DFT results

RPBE on rescaled r2SCAN geometries run on moly disilicide (I4/mmm), P bound to the Si vacancy, P next to 5 Mo and 9 Si (remark: not checked against measurements) finished: ZPE-uncorrected E_bind(P_i–vacancy) with attraction taken as positive = 7.18 eV, trapping energy of interstitial phosphorus at the vacancy (positive if trapping is favourable, including r2SCAN zero-point energy) = 7.20 eV